DFT results

HSE06 on r2SCAN geometries predicts that an O atom (bonded to 2 Ga and 1 Zn; 2.82 Å from the defect) at an O vacancy holding one H (charge +1; as H on metal; the missing O was bonded to 3 Ga; nearest metals Ga at 1.8 Å, Ga at 1.9 Å, Ga at 2.9 Å, Ga at 3.5 Å and Zn at 3.5 Å) in amorphous Ga-Zn oxide (Ga:Zn = 2:1) (remark: such values missed their lab check; a learned potential made the glass) has a ¹⁷O QCC (C_Q) of 5.98 MHz.